1. α-cristobalite SiO2(101) with 4.9 single silanols per nm², C atom (in a molecule with no bond to the surface; bonded to 3 H and C; one of 8 alike) of intact adsorbed Hf(NEt2)4, coverage 0.61 per nm²: PBEsol ΔSCF on r²SCAN+rVV10 geometries (remark: not checked against measurements; at best metastable, as a reacted form is lower) core-level C 1s binding-energy shift (relative to C bonded to 3 H and C in gaseous Hf(NEt2)4) 0.28 eV
2. (2×2)-O/Ru(0001) (0.25 ML, hcp hollow), C atom (in C3H9AlN; bonded to 3 H and N; one of 3 alike) of reacted AlH3(NMe3) (split into C3H11AlN (on O and Ru) and H (on Ru)), 0.99 nm⁻² coverage: RPBE ΔSCF on r²SCAN+rVV10 geometries (remark: not checked against measurements; other products may be lower; the hole is probably overscreened in this small cell) core-level C 1s binding-energy shift (relative to C bonded to 3 H and N in gaseous AlH3(NMe3), after adding the adsorbate-free surface's work function) 0.17 eV
3. hydroxylated monoclinic HfO2(-111), with 2.3 terminal OH and 2.3 bridging OH per nm², C atom (in C5H5Hf; bonded to H, 2 C and Hf; one of 5 alike) of the adsorbed product of the step O-H* + (O)2Hf(C5H5)(NMe2)* → (O)3Hf(C5H5)* + HNMe2 (earlier: HfCp(NMe2)3 binds at O-H and loses NMe2 as HNMe2, then the grafted group loses NMe2 as HNMe2 to another O-H), coverage 0.76 per nm²: PBEsol ΔSCF on r²SCAN+rVV10 geometries (remark: not checked against measurements; the product may have lower forms) C 1s core-level shift (CLS) referenced to the C atom with H, 2 C and Hf neighbors in an isolated HfCp(NMe2)3 molecule 0.15 eV